Calculated properties

When orthorhombic B4PAsSb2 (No. 25) is calculated with PET-MAD-S 1.6 (machine-learned potential), the cell volume per atom is 15 A^3/atom.
When tetragonal LaIrPtSi2 (lanthanum iridium platinum silicide) (No. 129) is calculated with SevenNet-l3i5 (machine-learned potential), the c44 is 58.06 GPa, the isotropic Poisson ratio (VRH) is 0.348, the polycrystalline longitudinal elastic wave velocity v_l is 4.481 km s⁻¹, the speed of sound (shear waves, polycrystal) is 2.166 km s⁻¹ and the θ_D from the mean sound velocity is 276.1 K.
When tetragonal CsIn2P (cesium indium phosphide) (No. 141) is calculated with PBEsol, the calculated electronic band gap is 0.0 eV.
We ran SevenNet-l3i5 (machine-learned potential) on rhombohedral YScAl2N4 (yttrium scandium aluminum nitride) (No. 160) and found that its E_f is -1.4 eV/atom.